DFT results

* unsupported 6-cation-layer Hf0.5Zr0.5O2 (001) slab cleaved from the monoclinic P21/c phase, alternating Hf/Zr layers, coverage of 1 H2O per 27 Å² surface cell on each side: PBEsol on r²SCAN+rVV10 geometries (remark: the same calculation in r2SCAN+rVV10 missed its lab check) surface energy (mean of both faces, relative to the crystal and free H2O at 0 K) 0.40 J/m2, energy change from the bare film (per H2O taken up, negative if favorable) -2.026 eV